Within PBEsol, monoclinic InGa4As3NSb [Cm, no. 8] is found to have a mixing energy relative to InGa4As4Sb and InGa4N4Sb in the Cm structure of 37.68 meV atom⁻¹.